When SrO3 (100) (Aea2) is calculated with r²SCAN+rVV10, the surface energy per unit area is 0.67 J m-2.
When Mg2CdZn2Te5 (I-4m2) is calculated with AMSET without the carriers' screening of phonons (r²SCAN's bands fitted to HSE06's, with spin-orbit coupling), the AMSET electron drift mobility at T = 900 K is 76 cm²/(V s), the (S²σ)_max (n-type, T = 900 K, AMSET) is 4.4 μW/(cm K²), the Seebeck coefficient calculated with AMSET at 900 K and an electron concentration of 10¹⁹ cm⁻³ is -208 μV K⁻¹, the zT_max (n-type, 900 K, assumed κ_lat) is 0.33, the AMSET-calculated n-type mobility at 900 K along the axis with the second-highest mobility is 82 cm²/(V s) and the 1/τ_POP (electrons, pure crystal, 900 K) is 117.2 per ps.